Relaxed structures from a DFT study of Cr on Nb's site at the 1/2⟨111⟩ edge dislocation in Nb (Im-3m)

They can include metastable forms and reference structures, such as a clean host or a free molecule. Learned potentials proposed many of the starting structures, and made any amorphous part.

The defect in the dipole's cell (CrNb413), relaxed in PBEsol with the first 233 atoms held:
414
Lattice="32.6508 0 0 0.5205 27.8185 -2.6723 0 0 8.0168" pbc="T T T"
Nb 3.41 17.716 -1.375
Nb 6.192 17.789 -1.361
Nb 11.879 22.409 -1.353
Nb 14.924 26.809 -1.356
Nb 11.954 26.943 -1.353
Nb 9.033 27.004 -1.351
Nb 8.995 17.804 -1.336
Nb 11.789 17.762 -1.32
Nb 3.279 22.367 -1.34
Nb 6.155 22.422 -1.344
Nb 9.017 22.437 -1.348
Nb 32.827 26.71 -1.335
Nb 3.171 26.859 -1.346
Nb 6.121 26.969 -1.348
Nb 3.302 5.685 -0.053
Nb 6.39 5.885 -0.086
Nb 30.233 0.993 -0.014
Nb 0.581 1.146 -0.026
Nb 15.481 1.141 0.003
Nb 3.584 1.307 -0.032
Nb 12.477 1.31 0.004
Nb 6.557 1.438 -0.029
Nb 9.505 1.443 -0.002
Nb 21.5 5.403 -0.008
Nb 24.36 5.384 -0.013
Nb 27.224 5.407 -0.016
Nb 18.624 5.462 0.002
Nb 30.104 5.469 -0.021
Nb 0.351 5.561 -0.037
Nb 15.724 5.557 0.021
Nb 12.765 5.692 0.037
Nb 16.091 10.279 -0.03
Nb 32.67 10.267 0.012
Nb 2.693 10.448 0
Nb 13.425 10.468 -0.014
Nb 5.356 10.669 -0.003
Nb 10.761 10.688 -0.009
Nb 8.059 10.792 -0.005
Nb 2.559 15.285 -0.034
Nb 5.293 15.411 -0.029
Nb 10.831 15.423 0.014
Nb 8.061 15.461 -0.008
Nb 2.405 20.04 -0.023
Nb 5.227 20.105 -0.019
Nb 8.063 20.132 -0.009
Nb 10.899 20.116 -0.001
Nb 2.25 24.59 0.007
Nb 5.172 24.683 -0.001
Nb 8.065 24.728 -0.011
Nb 10.952 24.707 -0.021
Nb 9.659 5.895 0.06
Nb 4.67 8.166 1.25
Nb 7.227 8.385 1.241
Nb 20.5 3.145 1.339
Nb 23.394 3.094 1.328
Nb 26.281 3.11 1.319
Nb 17.57 3.249 1.349
Nb 29.187 3.184 1.31
Nb 32.135 3.3 1.299
Nb 2.482 3.455 1.286
Nb 5.515 3.633 1.29
Nb 8.533 3.694 1.328
Nb 20.587 7.726 1.312
Nb 23.418 7.691 1.316
Nb 26.255 7.699 1.328
Nb 29.085 7.746 1.334
Nb 17.778 7.8 1.318
Nb 31.895 7.833 1.331
Nb 15.009 7.916 1.344
Nb 2.006 7.959 1.305
Nb 1.711 12.812 1.332
Nb 4.395 12.996 1.317
Nb 12.624 12.958 1.338
Nb 7.131 13.103 1.322
Nb 9.905 13.091 1.343
Nb 4.333 17.747 1.3
Nb 7.125 17.8 1.319
Nb 9.928 17.796 1.343
Nb 4.239 22.39 1.33
Nb 7.11 22.431 1.327
Nb 9.97 22.432 1.323
Nb 1.178 26.762 1.334
Nb 4.16 26.903 1.324
Nb 12.938 26.906 1.319
Nb 7.095 26.991 1.324
Nb 10.002 26.994 1.32
Nb 14.587 3.4 1.363
Nb 11.556 3.588 1.361
Nb 12.324 8.103 1.392
Nb 9.76 8.363 1.449
Nb 1.583 1.199 2.643
Nb 4.579 1.356 2.639
Nb 7.54 1.46 2.65
Nb 31.067 5.497 2.647
Nb 1.327 5.598 2.631
Nb 4.307 5.744 2.611
Nb 7.445 5.911 2.619
Nb 3.465 15.334 2.638
Nb 6.213 15.436 2.649
Nb 3.344 20.066 2.65
Nb 11.918 24.685 2.648
Nb 31.23 1.042 2.654
Nb 16.484 1.085 2.673
Nb 13.477 1.254 2.675
Nb 10.491 1.409 2.674
Nb 19.585 5.438 2.669
Nb 22.454 5.392 2.662
Nb 25.314 5.388 2.658
Nb 28.182 5.424 2.655
Nb 16.697 5.521 2.687
Nb 13.761 5.641 2.702
Nb 10.708 5.841 2.738
Nb 30.86 10.171 2.688
Nb 0.913 10.322 2.68
Nb 14.311 10.4 2.653
Nb 3.578 10.52 2.668
Nb 11.655 10.622 2.663
Nb 6.257 10.727 2.669
Nb 8.96 10.781 2.669
Nb 11.748 15.392 2.689
Nb 8.987 15.458 2.673
Nb 6.172 20.118 2.656
Nb 9.008 20.131 2.667
Nb 11.842 20.102 2.672
Nb 3.228 24.626 2.676
Nb 6.139 24.705 2.668
Nb 9.026 24.729 2.659
Nb 5.519 8.267 3.889
Nb 21.468 3.121 4.008
Nb 24.356 3.092 3.997
Nb 27.246 3.13 3.988
Nb 18.552 3.208 4.018
Nb 30.165 3.218 3.98
Nb 0.478 3.348 3.967
Nb 15.587 3.345 4.031
Nb 3.492 3.516 3.958
Nb 12.568 3.525 4.036
Nb 6.523 3.672 3.973
Nb 9.539 3.677 4.014
Nb 21.529 7.71 3.985
Nb 24.364 7.689 3.992
Nb 27.2 7.711 4.003
Nb 18.711 7.77 3.987
Nb 30.025 7.771 4.008
Nb 0.172 7.871 3.996
Nb 15.926 7.873 4.006
Nb 2.905 8.016 3.965
Nb 13.208 8.029 4.043
Nb 8.07 8.384 3.988
Nb 2.602 12.876 4
Nb 13.518 12.897 4.004
Nb 5.299 13.046 3.986
Nb 8.057 13.111 4.001
Nb 10.819 13.059 4.019
Nb 2.492 17.678 3.969
Nb 5.261 17.772 3.977
Nb 8.06 17.805 4
Nb 10.86 17.782 4.021
Nb 2.317 22.342 4.008
Nb 5.198 22.408 4.001
Nb 8.063 22.436 3.999
Nb 10.923 22.423 3.994
Nb 2.176 26.812 4.002
Nb 5.144 26.94 3.997
Nb 13.928 26.86 3.991
Nb 8.065 27.003 3.995
Nb 10.976 26.972 3.992
Nb 10.613 8.295 4.126
Nb 32.231 1.093 5.322
Nb 14.479 1.197 5.348
Nb 2.585 1.254 5.315
Nb 5.571 1.402 5.312
Nb 11.483 1.362 5.349
Nb 8.523 1.462 5.334
Nb 20.543 5.418 5.339
Nb 23.407 5.386 5.333
Nb 26.268 5.395 5.329
Nb 29.142 5.445 5.326
Nb 32.032 5.528 5.313
Nb 2.31 5.639 5.299
Nb 5.342 5.82 5.266
Nb 15.199 10.337 5.321
Nb 1.804 10.383 5.349
Nb 12.541 10.544 5.335
Nb 4.464 10.599 5.34
Nb 9.86 10.743 5.339
Nb 7.158 10.771 5.339
Nb 1.658 15.23 5.313
Nb 4.376 15.377 5.312
Nb 7.136 15.454 5.328
Nb 4.285 20.088 5.324
Nb 7.117 20.128 5.332
Nb 9.954 20.126 5.343
Nb 4.203 24.656 5.346
Nb 7.102 24.72 5.337
Nb 9.988 24.722 5.328
Nb 12.888 24.658 5.317
Nb 17.661 5.49 5.352
Nb 14.746 5.596 5.37
Nb 11.752 5.76 5.393
Nb 8.58 5.912 5.356
Nb 31.768 10.217 5.36
Nb 9.91 15.445 5.353
Nb 12.66 15.353 5.362
Nb 1.266 24.55 5.356
Nb 31.147 3.257 6.648
Nb 1.477 3.4 6.634
Nb 4.504 3.579 6.631
Nb 3.794 8.084 6.621
Nb 6.368 8.347 6.551
Nb 22.432 3.104 6.676
Nb 25.318 3.097 6.667
Nb 19.529 3.174 6.687
Nb 28.215 3.155 6.657
Nb 16.581 3.294 6.699
Nb 13.58 3.459 6.709
Nb 10.547 3.64 6.699
Nb 7.53 3.692 6.659
Nb 19.647 7.746 6.658
Nb 22.473 7.699 6.658
Nb 25.31 7.691 6.669
Nb 28.143 7.726 6.677
Nb 16.848 7.834 6.669
Nb 30.961 7.8 6.679
Nb 1.093 7.912 6.66
Nb 14.101 7.968 6.701
Nb 8.903 8.386 6.742
Nb 0.82 12.751 6.68
Nb 3.497 12.938 6.667
Nb 11.725 13.014 6.689
Nb 6.211 13.083 6.66
Nb 8.982 13.107 6.681
Nb 11.458 8.194 6.768
Nb 22.59 17.113 -1.37
Nb 25.277 17.054 -1.365
Nb 27.952 17.234 -1.368
Nb 30.616 17.434 -1.372
Nb 0.665 17.59 -1.377
Nb 23.789 21.778 -1.442
Nb 20.673 22.076 -1.394
Nb 17.683 22.232 -1.384
Nb 14.764 22.344 -1.365
Nb 20.939 26.46 -1.353
Nb 17.938 26.636 -1.36
Nb 19.909 17.313 -1.345
Nb 17.253 17.517 -1.333
Nb 14.55 17.663 -1.32
Nb 27.09 21.987 -1.303
Nb 30.116 22.161 -1.316
Nb 33.04 22.276 -1.329
Nb 23.885 26.343 -1.345
Nb 26.831 26.401 -1.328
Nb 29.82 26.549 -1.328
Nb 21.837 19.55 -0.127
Nb 19.247 19.818 -0.05
Nb 21.44 0.849 0
Nb 24.347 0.81 -0.007
Nb 27.267 0.87 -0.01
Nb 18.486 0.972 -0.001
Nb 21.574 10.047 -0.039
Nb 24.374 10.018 -0.018
Nb 27.174 10.046 0.004
Nb 18.806 10.139 -0.041
Nb 29.945 10.133 0.013
Nb 24.383 14.711 -0.014
Nb 21.624 14.779 -0.035
Nb 27.135 14.78 -0.009
Nb 18.927 14.949 -0.013
Nb 29.831 14.94 -0.021
Nb 16.257 15.139 0.003
Nb 32.509 15.119 -0.029
Nb 13.567 15.308 0.016
Nb 24.343 19.39 -0.03
Nb 29.508 19.791 0.002
Nb 32.253 19.934 -0.017
Nb 16.516 19.969 -0.016
Nb 13.723 20.064 -0.002
Nb 22.882 24.116 -0.03
Nb 25.888 24.129 -0.004
Nb 19.863 24.3 -0.041
Nb 28.924 24.288 0.024
Nb 16.84 24.487 -0.042
Nb 31.937 24.457 0.019
Nb 13.868 24.626 -0.03
Nb 26.882 19.559 0.065
Nb 20.69 12.44 1.296
Nb 23.454 12.37 1.31
Nb 26.229 12.382 1.33
Nb 28.976 12.48 1.34
Nb 17.976 12.589 1.304
Nb 31.681 12.635 1.338
Nb 15.299 12.771 1.319
Nb 23.476 17.036 1.323
Nb 26.168 17.111 1.316
Nb 20.79 17.223 1.325
Nb 28.842 17.3 1.311
Nb 18.139 17.448 1.339
Nb 31.513 17.488 1.3
Nb 1.572 17.636 1.295
Nb 24.967 21.897 1.321
Nb 21.731 21.977 1.281
Nb 18.675 22.188 1.299
Nb 31.094 22.204 1.348
Nb 1.353 22.309 1.338
Nb 15.732 22.311 1.304
Nb 12.84 22.392 1.317
Nb 24.866 26.35 1.331
Nb 21.926 26.41 1.32
Nb 27.83 26.453 1.345
Nb 18.94 26.577 1.313
Nb 30.826 26.606 1.342
Nb 15.93 26.752 1.314
Nb 15.458 17.618 1.35
Nb 12.716 17.736 1.354
Nb 28.114 22.059 1.356
Nb 22.507 10.031 2.639
Nb 19.724 10.1 2.63
Nb 16.989 10.229 2.638
Nb 22.537 14.737 2.64
Nb 30.722 15.001 2.649
Nb 0.753 15.177 2.641
Nb 22.682 19.422 2.598
Nb 20.138 19.74 2.622
Nb 20.876 24.223 2.638
Nb 17.837 24.429 2.627
Nb 14.849 24.587 2.638
Nb 22.412 0.829 2.669
Nb 25.316 0.817 2.663
Nb 19.477 0.924 2.67
Nb 28.249 0.905 2.661
Nb 25.309 10.021 2.663
Nb 28.102 10.069 2.681
Nb 25.307 14.729 2.665
Nb 28.037 14.829 2.659
Nb 19.818 14.884 2.65
Nb 17.145 15.076 2.671
Nb 14.468 15.256 2.685
Nb 27.743 19.656 2.726
Nb 17.439 19.923 2.657
Nb 30.416 19.85 2.675
Nb 0.53 19.971 2.654
Nb 14.656 20.037 2.67
Nb 23.896 24.103 2.656
Nb 26.901 24.179 2.682
Nb 29.93 24.351 2.695
Nb 32.927 24.505 2.686
Nb 25.178 19.472 2.755
Nb 21.608 12.409 3.969
Nb 24.379 12.364 3.988
Nb 27.146 12.412 4.006
Nb 18.875 12.535 3.971
Nb 29.88 12.529 4.013
Nb 16.189 12.711 3.987
Nb 32.574 12.695 4.008
Nb 21.674 17.133 4.004
Nb 24.355 17.072 4.013
Nb 27.056 17.181 3.984
Nb 19.026 17.386 4.012
Nb 29.724 17.378 3.982
Nb 32.41 17.542 3.972
Nb 16.357 17.57 4.021
Nb 13.632 17.702 4.027
Nb 22.871 21.831 3.956
Nb 26.102 21.971 4.03
Nb 19.673 22.127 3.966
Nb 29.126 22.117 4.035
Nb 32.067 22.243 4.02
Nb 16.696 22.272 3.969
Nb 13.798 22.37 3.984
Nb 22.913 26.365 3.992
Nb 25.849 26.375 4.012
Nb 19.946 26.51 3.989
Nb 28.824 26.503 4.019
Nb 16.937 26.691 3.987
Nb 31.828 26.66 4.012
Nb 23.381 0.816 5.34
Nb 26.289 0.841 5.336
Nb 20.462 0.88 5.344
Nb 29.238 0.947 5.333
Nb 17.488 1.024 5.346
Nb 23.44 10.022 5.318
Nb 26.242 10.031 5.342
Nb 20.647 10.071 5.303
Nb 17.893 10.181 5.306
Nb 23.457 14.718 5.321
Nb 26.223 14.747 5.335
Nb 20.718 14.825 5.317
Nb 28.934 14.888 5.327
Nb 18.037 15.019 5.339
Nb 31.614 15.063 5.319
Cr 23.508 19.273 5.289
Nb 21.129 19.659 5.27
Nb 18.379 19.882 5.312
Nb 31.319 19.897 5.336
Nb 1.462 20.007 5.322
Nb 15.593 20.007 5.338
Nb 12.785 20.085 5.344
Nb 24.883 24.099 5.34
Nb 21.894 24.153 5.306
Nb 18.848 24.365 5.296
Nb 15.838 24.54 5.306
Nb 29.026 10.098 5.356
Nb 15.365 15.201 5.353
Nb 25.892 19.524 5.407
Nb 28.575 19.74 5.367
Nb 27.91 24.231 5.371
Nb 30.938 24.407 5.368
Nb 22.528 12.384 6.648
Nb 19.782 12.488 6.642
Nb 25.303 12.37 6.669
Nb 28.063 12.442 6.682
Nb 17.082 12.65 6.654
Nb 30.784 12.58 6.684
Nb 14.41 12.835 6.67

The defect in the dipole's cell (CrNb413), relaxed in PBEsol with the first 233 atoms held:
414
Lattice="32.6508 0 0 0.5205 27.8185 -2.6723 0 0 8.0168" pbc="T T T"
Nb 3.41 17.716 -1.375
Nb 6.192 17.789 -1.361
Nb 11.954 26.943 -1.353
Nb 9.033 27.004 -1.351
Nb 8.995 17.804 -1.336
Nb 3.279 22.367 -1.34
Nb 6.155 22.422 -1.344
Nb 9.017 22.437 -1.348
Nb 32.827 26.71 -1.335
Nb 3.171 26.859 -1.346
Nb 6.121 26.969 -1.348
Nb 3.302 5.685 -0.053
Nb 6.39 5.885 -0.086
Nb 30.233 0.993 -0.014
Nb 0.581 1.146 -0.026
Nb 15.481 1.141 0.003
Nb 3.584 1.307 -0.032
Nb 12.477 1.31 0.004
Nb 6.557 1.438 -0.029
Nb 9.505 1.443 -0.002
Nb 21.5 5.403 -0.008
Nb 24.36 5.384 -0.013
Nb 27.224 5.407 -0.016
Nb 18.624 5.462 0.002
Nb 30.104 5.469 -0.021
Nb 0.351 5.561 -0.037
Nb 15.724 5.557 0.021
Nb 12.765 5.692 0.037
Nb 29.946 10.129 0.016
Nb 32.67 10.267 0.012
Nb 2.693 10.448 0
Nb 13.425 10.468 -0.014
Nb 5.356 10.669 -0.003
Nb 10.761 10.688 -0.009
Nb 8.059 10.792 -0.005
Nb 2.559 15.285 -0.034
Nb 5.293 15.411 -0.029
Nb 10.831 15.423 0.014
Nb 8.061 15.461 -0.008
Nb 2.405 20.04 -0.023
Nb 5.227 20.105 -0.019
Nb 8.063 20.132 -0.009
Nb 10.899 20.116 -0.001
Nb 2.25 24.59 0.007
Nb 5.172 24.683 -0.001
Nb 8.065 24.728 -0.011
Nb 10.952 24.707 -0.021
Nb 9.659 5.895 0.06
Nb 4.67 8.166 1.25
Nb 7.227 8.385 1.241
Nb 20.5 3.145 1.339
Nb 23.394 3.094 1.328
Nb 26.281 3.11 1.319
Nb 17.57 3.249 1.349
Nb 29.187 3.184 1.31
Nb 32.135 3.3 1.299
Nb 2.482 3.455 1.286
Nb 5.515 3.633 1.29
Nb 8.533 3.694 1.328
Nb 20.587 7.726 1.312
Nb 23.418 7.691 1.316
Nb 26.255 7.699 1.328
Nb 29.085 7.746 1.334
Nb 17.778 7.8 1.318
Nb 31.895 7.833 1.331
Nb 15.009 7.916 1.344
Nb 2.006 7.959 1.305
Nb 1.711 12.812 1.332
Nb 4.395 12.996 1.317
Nb 12.624 12.958 1.338
Nb 7.131 13.103 1.322
Nb 9.905 13.091 1.343
Nb 1.579 17.634 1.296
Nb 4.333 17.747 1.3
Nb 7.125 17.8 1.319
Nb 9.928 17.796 1.343
Nb 1.353 22.313 1.34
Nb 4.239 22.39 1.33
Nb 7.11 22.431 1.327
Nb 9.97 22.432 1.323
Nb 1.178 26.762 1.334
Nb 4.16 26.903 1.324
Nb 12.938 26.906 1.319
Nb 7.095 26.991 1.324
Nb 10.002 26.994 1.32
Nb 14.587 3.4 1.363
Nb 11.556 3.588 1.361
Nb 12.324 8.103 1.392
Nb 9.76 8.363 1.449
Nb 1.583 1.199 2.643
Nb 4.579 1.356 2.639
Nb 7.54 1.46 2.65
Nb 31.067 5.497 2.647
Nb 1.327 5.598 2.631
Nb 4.307 5.744 2.611
Nb 7.445 5.911 2.619
Nb 0.761 15.171 2.644
Nb 3.465 15.334 2.638
Nb 6.213 15.436 2.649
Nb 3.344 20.066 2.65
Nb 11.918 24.685 2.648
Nb 31.23 1.042 2.654
Nb 13.477 1.254 2.675
Nb 10.491 1.409 2.674
Nb 19.585 5.438 2.669
Nb 22.454 5.392 2.662
Nb 25.314 5.388 2.658
Nb 28.182 5.424 2.655
Nb 16.697 5.521 2.687
Nb 13.761 5.641 2.702
Nb 10.708 5.841 2.738
Nb 30.86 10.171 2.688
Nb 0.913 10.322 2.68
Nb 14.311 10.4 2.653
Nb 3.578 10.52 2.668
Nb 11.655 10.622 2.663
Nb 6.257 10.727 2.669
Nb 8.96 10.781 2.669
Nb 11.748 15.392 2.689
Nb 8.987 15.458 2.673
Nb 6.172 20.118 2.656
Nb 9.008 20.131 2.667
Nb 32.925 24.504 2.688
Nb 3.228 24.626 2.676
Nb 6.139 24.705 2.668
Nb 9.026 24.729 2.659
Nb 5.519 8.267 3.889
Nb 21.468 3.121 4.008
Nb 24.356 3.092 3.997
Nb 27.246 3.13 3.988
Nb 18.552 3.208 4.018
Nb 30.165 3.218 3.98
Nb 0.478 3.348 3.967
Nb 15.587 3.345 4.031
Nb 3.492 3.516 3.958
Nb 12.568 3.525 4.036
Nb 6.523 3.672 3.973
Nb 9.539 3.677 4.014
Nb 21.529 7.71 3.985
Nb 24.364 7.689 3.992
Nb 27.2 7.711 4.003
Nb 18.711 7.77 3.987
Nb 30.025 7.771 4.008
Nb 0.172 7.871 3.996
Nb 15.926 7.873 4.006
Nb 2.905 8.016 3.965
Nb 13.208 8.029 4.043
Nb 8.07 8.384 3.988
Nb 32.579 12.689 4.011
Nb 2.602 12.876 4
Nb 5.299 13.046 3.986
Nb 8.057 13.111 4.001
Nb 10.819 13.059 4.019
Nb 2.492 17.678 3.969
Nb 5.261 17.772 3.977
Nb 8.06 17.805 4
Nb 10.86 17.782 4.021
Nb 2.317 22.342 4.008
Nb 5.198 22.408 4.001
Nb 8.063 22.436 3.999
Nb 10.923 22.423 3.994
Nb 31.825 26.657 4.012
Nb 2.176 26.812 4.002
Nb 5.144 26.94 3.997
Nb 13.928 26.86 3.991
Nb 8.065 27.003 3.995
Nb 10.976 26.972 3.992
Nb 10.613 8.295 4.126
Nb 29.24 0.946 5.333
Nb 32.231 1.093 5.322
Nb 14.479 1.197 5.348
Nb 2.585 1.254 5.315
Nb 5.571 1.402 5.312
Nb 11.483 1.362 5.349
Nb 8.523 1.462 5.334
Nb 20.543 5.418 5.339
Nb 23.407 5.386 5.333
Nb 26.268 5.395 5.329
Nb 29.142 5.445 5.326
Nb 32.032 5.528 5.313
Nb 2.31 5.639 5.299
Nb 5.342 5.82 5.266
Nb 15.199 10.337 5.321
Nb 1.804 10.383 5.349
Nb 12.541 10.544 5.335
Nb 4.464 10.599 5.34
Nb 9.86 10.743 5.339
Nb 7.158 10.771 5.339
Nb 1.658 15.23 5.313
Nb 4.376 15.377 5.312
Nb 7.136 15.454 5.328
Nb 1.47 20.009 5.324
Nb 4.285 20.088 5.324
Nb 7.117 20.128 5.332
Nb 9.954 20.126 5.343
Nb 4.203 24.656 5.346
Nb 7.102 24.72 5.337
Nb 9.988 24.722 5.328
Nb 17.661 5.49 5.352
Nb 14.746 5.596 5.37
Nb 11.752 5.76 5.393
Nb 8.58 5.912 5.356
Nb 31.768 10.217 5.36
Nb 9.91 15.445 5.353
Nb 1.266 24.55 5.356
Nb 31.147 3.257 6.648
Nb 1.477 3.4 6.634
Nb 4.504 3.579 6.631
Nb 3.794 8.084 6.621
Nb 6.368 8.347 6.551
Nb 22.432 3.104 6.676
Nb 25.318 3.097 6.667
Nb 19.529 3.174 6.687
Nb 28.215 3.155 6.657
Nb 16.581 3.294 6.699
Nb 13.58 3.459 6.709
Nb 10.547 3.64 6.699
Nb 7.53 3.692 6.659
Nb 19.647 7.746 6.658
Nb 22.473 7.699 6.658
Nb 25.31 7.691 6.669
Nb 28.143 7.726 6.677
Nb 16.848 7.834 6.669
Nb 30.961 7.8 6.679
Nb 1.093 7.912 6.66
Nb 14.101 7.968 6.701
Nb 8.903 8.386 6.742
Nb 0.82 12.751 6.68
Nb 3.497 12.938 6.667
Nb 11.725 13.014 6.689
Nb 6.211 13.083 6.66
Nb 8.982 13.107 6.681
Nb 11.458 8.194 6.768
Nb 27.955 17.224 -1.352
Nb 19.9 17.294 -1.352
Nb 30.622 17.427 -1.365
Nb 0.664 17.588 -1.375
Nb 23.848 21.9 -1.4
Nb 20.705 22.05 -1.398
Nb 17.699 22.233 -1.381
Nb 14.77 22.343 -1.368
Nb 11.883 22.412 -1.354
Nb 20.935 26.458 -1.356
Nb 17.941 26.632 -1.36
Nb 14.933 26.805 -1.356
Nb 22.576 17.083 -1.348
Nb 25.265 17.071 -1.347
Nb 17.244 17.508 -1.335
Nb 14.549 17.664 -1.322
Nb 11.791 17.764 -1.32
Nb 27.085 21.987 -1.283
Nb 30.113 22.163 -1.314
Nb 33.039 22.276 -1.327
Nb 23.885 26.351 -1.346
Nb 26.84 26.412 -1.325
Nb 29.825 26.553 -1.327
Nb 21.818 19.495 -0.083
Nb 24.346 0.81 -0.006
Nb 21.437 0.852 -0.001
Nb 27.267 0.871 -0.011
Nb 18.486 0.971 -0.001
Nb 21.577 10.049 -0.038
Nb 24.374 10.02 -0.018
Nb 27.173 10.046 0.004
Nb 18.807 10.137 -0.042
Nb 16.091 10.28 -0.03
Nb 24.383 14.728 -0.014
Nb 21.625 14.776 -0.034
Nb 27.133 14.78 -0.006
Nb 18.921 14.943 -0.019
Nb 29.83 14.939 -0.017
Nb 16.251 15.136 0.001
Nb 32.51 15.116 -0.027
Nb 13.566 15.308 0.015
Nb 24.328 19.485 0.028
Nb 19.243 19.806 -0.049
Nb 29.516 19.793 0.021
Nb 32.253 19.932 -0.01
Nb 16.517 19.966 -0.016
Nb 13.722 20.066 -0.004
Nb 22.894 24.127 -0.028
Nb 25.9 24.144 0.006
Nb 19.87 24.285 -0.043
Nb 28.925 24.294 0.027
Nb 16.844 24.483 -0.045
Nb 31.934 24.457 0.02
Nb 13.871 24.626 -0.033
Nb 26.889 19.557 0.104
Nb 20.694 12.443 1.294
Nb 23.454 12.373 1.308
Nb 26.225 12.39 1.329
Nb 28.974 12.481 1.343
Nb 17.976 12.588 1.302
Nb 31.68 12.635 1.339
Nb 15.298 12.771 1.319
Nb 23.452 17.095 1.341
Nb 26.153 17.123 1.32
Nb 20.782 17.2 1.326
Nb 28.838 17.307 1.321
Nb 18.133 17.448 1.336
Nb 31.516 17.486 1.306
Nb 15.453 17.619 1.348
Nb 21.806 21.905 1.254
Nb 18.687 22.176 1.288
Nb 15.73 22.309 1.297
Nb 12.839 22.395 1.314
Nb 21.926 26.4 1.317
Nb 24.869 26.356 1.337
Nb 27.832 26.458 1.349
Nb 18.946 26.565 1.317
Nb 30.827 26.608 1.343
Nb 15.936 26.747 1.316
Nb 12.712 17.737 1.353
Nb 25.067 21.935 1.353
Nb 28.129 22.065 1.378
Nb 31.092 22.205 1.356
Nb 22.507 10.033 2.64
Nb 19.726 10.101 2.63
Nb 16.989 10.228 2.637
Nb 22.536 14.742 2.643
Nb 19.818 14.88 2.647
Cr 22.637 19.343 2.562
Nb 20.233 19.724 2.602
Nb 17.458 19.928 2.639
Nb 20.892 24.205 2.624
Nb 17.849 24.42 2.623
Nb 14.854 24.584 2.636
Nb 22.41 0.829 2.671
Nb 25.316 0.823 2.665
Nb 19.478 0.92 2.673
Nb 28.25 0.905 2.663
Nb 16.489 1.079 2.676
Nb 25.308 10.023 2.662
Nb 28.102 10.069 2.681
Nb 25.302 14.733 2.659
Nb 28.035 14.831 2.663
Nb 30.723 15.001 2.651
Nb 17.144 15.077 2.668
Nb 14.466 15.257 2.684
Nb 25.037 19.482 2.732
Nb 27.692 19.664 2.731
Nb 30.4 19.849 2.679
Nb 0.527 19.972 2.655
Nb 14.659 20.04 2.666
Nb 11.844 20.105 2.671
Nb 23.893 24.106 2.659
Nb 26.906 24.183 2.699
Nb 29.935 24.354 2.703
Nb 22.784 21.806 3.85
Nb 19.689 22.127 3.94
Nb 21.609 12.41 3.971
Nb 24.377 12.368 3.989
Nb 27.146 12.411 4.007
Nb 18.877 12.535 3.97
Nb 29.881 12.528 4.014
Nb 16.189 12.709 3.985
Nb 13.518 12.898 4.004
Nb 24.37 17.044 3.983
Nb 21.684 17.169 3.972
Nb 27.06 17.166 3.984
Nb 19.019 17.378 3.996
Nb 29.727 17.37 3.982
Nb 32.414 17.539 3.972
Nb 16.354 17.571 4.011
Nb 13.633 17.704 4.024
Nb 29.126 22.119 4.042
Nb 32.07 22.241 4.024
Nb 16.712 22.271 3.958
Nb 13.803 22.372 3.982
Nb 22.903 26.365 3.994
Nb 25.848 26.372 4.017
Nb 19.946 26.509 3.99
Nb 28.823 26.501 4.02
Nb 16.939 26.69 3.986
Nb 26.058 21.926 4.069
Nb 23.499 19.404 5.245
Nb 20.979 19.634 5.23
Nb 23.378 0.814 5.341
Nb 26.289 0.845 5.335
Nb 20.46 0.879 5.345
Nb 17.49 1.022 5.346
Nb 23.44 10.022 5.318
Nb 26.242 10.031 5.342
Nb 20.648 10.07 5.303
Nb 17.894 10.18 5.305
Nb 23.458 14.725 5.323
Nb 26.223 14.745 5.338
Nb 20.718 14.826 5.312
Nb 28.936 14.88 5.331
Nb 18.034 15.01 5.334
Nb 31.617 15.058 5.32
Nb 18.348 19.873 5.292
Nb 31.33 19.892 5.34
Nb 15.591 20.007 5.33
Nb 12.784 20.088 5.342
Nb 24.887 24.116 5.334
Nb 21.885 24.156 5.301
Nb 18.859 24.361 5.296
Nb 15.85 24.536 5.303
Nb 12.894 24.659 5.316
Nb 29.025 10.097 5.357
Nb 15.361 15.198 5.35
Nb 12.66 15.355 5.362
Nb 26.034 19.479 5.446
Nb 28.615 19.727 5.373
Nb 27.916 24.231 5.373
Nb 30.94 24.405 5.371
Nb 22.532 12.389 6.647
Nb 19.78 12.482 6.639
Nb 25.305 12.37 6.668
Nb 28.063 12.44 6.684
Nb 17.08 12.646 6.652
Nb 30.783 12.578 6.686
Nb 14.408 12.833 6.669
